DFT results

| Compound | Space group | System | Functional | Remark | Result |
|---|---|---|---|---|---|
| Ba3HfSn2O9 | P-3m1 | - | r2SCAN | - | mean clamped-ion dielectric constant 4.235; directionally averaged long-wavelength refractive index 2.058; birefringence n$_∥$ − n$_⊥$ relative to the optic axis -0.001 |
| cubic Ra$_2$ZrTiO$_6$ | Fm$\bar{3}$m, No. 225 | - | r²SCAN+D3(BJ) | - | mean clamped-ion dielectric constant 5.233; directionally averaged long-wavelength refractive index 2.288; birefringence n$_∥$ − n$_⊥$ relative to the optic axis 0.000 |
| monoclinic Zn$_3$CdO$_2$S$_2$ | C2, No. 5 | +3% biaxial strain in the (001) plane, other dimensions held | r²SCAN+D4 | doubtful | mean clamped-ion dielectric constant 5.482; directionally averaged long-wavelength refractive index 2.341 |
| trigonal KCdSbCl$_6$ | P312, No. 149 | -3% biaxial strain in the (0001) plane | LDA | - | mean clamped-ion dielectric constant 3.321; directionally averaged long-wavelength refractive index 1.822; birefringence n$_∥$ − n$_⊥$ relative to the optic axis -0.197 |